Calculations on C10H5ClF2P2OS [P-1] with rVV10 (remark: doubtful) yield a hole effective mass (harmonic mean over directions) of 3.060 m₀.

Calculations on cubic GeO5Pb3 [P-43m, cubic] with AK13 (remark: doubtful) yield a hole effective mass (harmonic mean over directions) of 0.823 m₀.

With DFT (PBEsol), we obtain for orthorhombic AlGaLi2O4 [Pmn21, orthorhombic] (remark: doubtful) a hole effective mass (harmonic mean over directions) of 2.499 m₀.

With DFT (r2SCAN), we obtain for orthorhombic O8PSc2Ta [Cmmm, orthorhombic] (under 6 GPa) a hole effective mass (harmonic mean over directions) of 2.394 m₀.

Calculations on SiN2 [Pa-3] (-1.2% biaxial strain in the (001) plane) with DFT (r2SCAN) (remark: doubtful) yield a hole effective mass (harmonic mean over directions) of 0.711 m₀.

With LAK, we obtain for orthorhombic Al4CO4 [Cmc21, orthorhombic] (+2% biaxial (001) strain at constant perpendicular cell length) (remark: doubtful) a hole effective mass (harmonic mean over directions) of 6.340 m₀.

With r²SCAN+D3(BJ), we obtain for CH3F [P21/c] (at 2 GPa) (remark: doubtful: the cells may differ in a second way, such as a distortion that only some of them made, so their differences needn't come from the stated change) a hole effective mass (harmonic mean over directions) of 2.049 m₀.

Calculations on rhombohedral HfLa2MgO6 [R-3, rhombohedral] (in the unit cell of MgLa2GeO6) with DFT (PBEsol) yield a hole effective mass (harmonic mean over directions) of 1.030 m₀.

With DFT (PBEsol), we obtain for trigonal GaLaN2 [P3121, trigonal] (-3.6% strain applied along the [0001] axis) (remark: doubtful) a hole effective mass (harmonic mean over directions) of 1.519 m₀.

With DFT-LDA, we obtain for monoclinic BGaN2 [C2/m, monoclinic] (remark: doubtful) a hole effective mass (harmonic mean over directions) of 0.738 m₀.

With DFT-LDA, we obtain for chalcopyrite GaLiTe2 [I-42d, tetragonal] a hole effective mass (harmonic mean over directions) of 0.323 m₀.

Calculations on CuAu-type CuInS2 with MGGAC yield a hole effective mass (harmonic mean over directions) of 0.450 m₀ and a median optical transition energy of 5.409 eV. Measurements on CuInS2 (roquesite, I-42d) find a hole mass of 1.3 m_e (Hall effect).